formula  space group  case  theory  remark  result
alpha-alumina  R-3c  W(i) defect, spin-polarized, total moment 2 μB at charge state +2 and 1 μB at charge state +1  DD-r2SCAN  from an extrapolated curve; such barriers missed their lab check, and real ones can be far lower  classical electron-capture energy barrier from the crossing of the configuration-coordinate curves, initial charge +2 1.20 eV
wurtzite gallium nitride  -  (Mg(Ga)–Cd(Ga)) defect complex, spin-polarized, total moment 2 μB at charge state 0 and 1 μB at charge state -1  HISS  from an extrapolated curve; such barriers missed their lab check, and real ones can be far lower  classical barrier to hole trapping by the defect in charge state -1, from configuration-coordinate curves 0.01 eV